| Formula | Symmetry | Method | Result |
|---|---|---|---|
| C4F6MoO4 | P-1 | r2SCAN+U+rVV10 | elastic stiffness constant C11 36.0 GPa; elastic stiffness constant C12 10.2 GPa; elastic stiffness constant C13 7.3 GPa; elastic stiffness constant C22 16.8 GPa; elastic stiffness constant C23 14.6 GPa; elastic stiffness constant C33 24.1 GPa |
| FeIr9Ru2 | P4/mmm | DFT (r2SCAN) | partial DOS of Fe 3d states at E_F per eV and Fe atom 0.56; partial DOS of Ru 4d states at E_F per eV and Ru atom 1.04; partial DOS of Ir 5d states at E_F per eV and Ir atom 0.64 |
| C10H12N4O | P2/c | r2SCAN+rVV10 | 2p orbital population per C atom (occupied states) 2.7; DOS-weighted average of E − E_VBM over occupied C 2p states -5.39 eV; 1s orbital population per H atom (occupied states) 0.6; DOS-weighted average of E − E_VBM over occupied H 1s states -7.32 eV; 2p orbital population per O atom (occupied states) 5.0; DOS-weighted average of E − E_VBM over occupied O 2p states -5.11 eV |
| CsRbSe2SnTe | C2/m | r2SCAN+rVV10 | calculated minimum direct band gap 1.88 eV; calculated E_g (with SOC) 1.76 eV |
| MnMoPt2 | P4/mmm | DFT (r2SCAN) | ΔH_f -0.51 eV per atom |
| C3H3O3N3 | C2/c | r2SCAN+rVV10 | ΔH_f -0.71 eV per atom |
| B3W4 | C2/m | DFT (r2SCAN) | ΔH_f -0.23 eV per atom |
| Ag5Mg2Zn5 | C2/m | DFT (r2SCAN) | volume-specific absorption cross-section σ_abs/V of a small sphere in H₂O (400–700 nm) 14 μm²/μm³; volume-specific absorption cross-section σ_abs/V of a small sphere in H₂O (700–1350 nm) 2.5 μm²/μm³ |